Simulation summary

Calculations on Cd-doped AlSb (F-43m, 2.7×10²⁰ cm⁻³, 1.56% of Al sites substituted) (neutral dopant repeated periodically, cell clamped at the dopant-free r2SCAN+rVV10 lattice, SO coupling ignored) with DFT-r2SCAN (remark: not checked against measurements) yield a doping-induced shift of the lowest sublevel of the split valence band edge of -0.308 eV, a SW of the lowest VBM sublevel of 11 %, a doping-induced shift of the second-lowest sublevel of the split valence band edge of 0.076 eV and a spectral weight of the second-lowest sublevel of the split valence band edge of 88 %. Calculations on MgZnO2 (Pmc21) with Ce on 12.5% of the Zn sites (2.6×10²¹ cm⁻³) (ordered alloy, periodic array of neutral dopants, at the undoped r2SCAN lattice, no spin-orbit coupling) with LAK on r²SCAN geometries (remark: not checked against measurements) yield a majority-spin VB edge shift (doped − undoped), lowest split level of -0.474 eV, a spectral weight (SW) of the lowest-energy majority-spin level arising from VBM splitting of 9 %, a doping-induced valence-band-edge shift ΔE_v for the second-lowest split component (majority spin) of -0.084 eV and a majority-spin spectral weight of the second-lowest VBM sublevel of 75 %. With DFT-r2SCAN, we obtain for InGaZnO₄:Se (R3m) at a doping concentration of 7.7×10²⁰ cm⁻³ (1.56% of O replaced) (Ga–Zn layer-segregated crystal, periodically repeated neutral dopant, 3m-symmetric site next to 1 Ga and 3 Zn, fixed undoped r2SCAN cell, no spin–orbit coupling) (remark: not checked against measurements; another form is close in energy, and other methods may prefer it; the valence band edge is ill-defined) a doping-induced shift of the lowest sublevel of the split valence band edge of -0.137 eV, a SW of the lowest VBM sublevel of 63 %, a doping-induced shift of the second-lowest sublevel of the split valence band edge of 0.439 eV and a spectral weight of the second-lowest sublevel of the split valence band edge of 26 %. Calculations on 2H-WSe2 (P63/mmc) with Ru on 4.17% of the W sites (6.7×10²⁰ cm⁻³) (bulk layered crystal, periodic array of neutral dopants, at the undoped r2SCAN+rVV10 lattice, site symmetry mm2, no spin-orbit coupling) with TASK on r²SCAN+rVV10 geometries (remark: not checked against measurements; another form is close in energy, and other methods may prefer it) yield a doping-induced shift of the lowest sublevel of the split valence band edge of -0.100 eV, a SW of the lowest VBM sublevel of 84 %, a doping-induced shift of the second-lowest sublevel of the split valence band edge of 0.369 eV and a spectral weight of the second-lowest sublevel of the split valence band edge of 11 %. Calculations on Fe-doped 2H-MoS₂ (P63/mmc) with 4.17% of Mo sites substituted (7.7×10²⁰ cm⁻³) (bulk layered, fixed cell of the undoped crystal (r2SCAN+rVV10), periodic neutral dopants, C2v site, SOC excluded) with TASK on r²SCAN+rVV10 geometries (remark: not checked against measurements; another form is close in energy, and other methods may prefer it) yield a majority-spin VB edge shift (doped − undoped), lowest split level of -0.429 eV, a spectral weight (SW) of the lowest-energy majority-spin level arising from VBM splitting of 22 %, a doping-induced valence-band-edge shift ΔE_v for the second-lowest split component (majority spin) of 0.045 eV, a majority-spin spectral weight of the second-lowest VBM sublevel of 65 %, a majority-spin doping shift of the third-lowest VBM split level of 0.392 eV and a percentage spectral weight of the third-lowest split VBM level, majority-spin channel of 9 %. With TASK on r²SCAN geometries, we obtain for heavily magnesium-doped BP (F-43m, 2.7×10²¹ dopant atoms/cm³ on 6.25% of the boron sites) (periodically doped with neutral impurities, r2SCAN cell parameters from before doping, excluding SOC) (remark: not checked against measurements) a doping-induced shift of the lowest sublevel of the split valence band edge of -1.268 eV, a SW of the lowest VBM sublevel of 23 %, a doping-induced shift of the second-lowest sublevel of the split valence band edge of 0.548 eV and a spectral weight of the second-lowest sublevel of the split valence band edge of 71 %. Calculations on Si3Ge (P-4m2) with O on 6.25% of the Ge sites (7.5×10²⁰ cm⁻³) (ordered alloy, periodic array of neutral dopants, at the undoped r2SCAN lattice, site symmetry mm2, no spin-orbit coupling) with DFT-r2SCAN (remark: not checked against measurements; the valence band edge is ill-defined) yield a doping-induced shift of the lowest sublevel of the split valence band edge of -0.194 eV, a SW of the lowest VBM sublevel of 70 %, a doping-induced shift of the second-lowest sublevel of the split valence band edge of 0.622 eV and a spectral weight of the second-lowest sublevel of the split valence band edge of 20 %. Calculations on cubic SrTiO3 (Pm-3m) with Ta on 3.7% of the Ti sites (6.2×10²⁰ cm⁻³) (periodic array of neutral dopants, at the undoped r2SCAN lattice, no spin-orbit coupling) with LAK on r²SCAN geometries (remark: not checked against measurements; forms that distort the whole host were lower) yield a doping-induced shift of the lowest sublevel of the split valence band edge of -0.152 eV, a SW of the lowest VBM sublevel of 11 %, a doping-induced shift of the second-lowest sublevel of the split valence band edge of -0.034 eV and a spectral weight of the second-lowest sublevel of the split valence band edge of 89 %. With TASK on r²SCAN geometries, we obtain for Mn-doped SiGe (F-43m, 7.3×10²⁰ cm⁻³, 3.12% of Ge sites substituted) (ordered alloy, periodically repeated neutral dopants, lattice constants fixed at the undoped r2SCAN values, no SOC) (remark: not checked against measurements; its carriers are neither clearly free nor bound; the valence band edge is ill-defined) a majority-spin VB edge shift (doped − undoped), lowest split level of -0.493 eV, a spectral weight (SW) of the lowest-energy majority-spin level arising from VBM splitting of 40 %, a doping-induced valence-band-edge shift ΔE_v for the second-lowest split component (majority spin) of 0.580 eV and a majority-spin spectral weight of the second-lowest VBM sublevel of 58 %. Calculations on Tl-doped β-Ga₂O₃ (C2/m, 1.67% of Ga sites substituted, 6.3×10²⁰ cm⁻³) (uncharged dopants in a regular array, each next to 6 oxygen atoms, r2SCAN lattice as before doping, mirror-only site symmetry, SOC ignored) with LAK on r²SCAN geometries (remark: not checked against measurements; another form is close in energy, and other methods may prefer it) yield a doping-induced shift of the lowest sublevel of the split valence band edge of -0.126 eV, a SW of the lowest VBM sublevel of 13 %, a doping-induced shift of the second-lowest sublevel of the split valence band edge of 0.011 eV and a spectral weight of the second-lowest sublevel of the split valence band edge of 85 %.